First-principles data

cleavage of the IrO–cod bond of adsorbed IrO(cod) on the (100) surface of Ir, cod: 1,5-cyclooctadiene by rev-vdW-DF2 (remark: further bonds break past the saddle) => Ir–C distance in the transition state, breaking bond 3.08 angstrom, imaginary frequency of the transition state (magnitude, rigid slab) 66 cm^-1, net Bader charge of the adsorbate at the transition state -0.42 e, ZPE difference between transition state and initial state -0.12 eV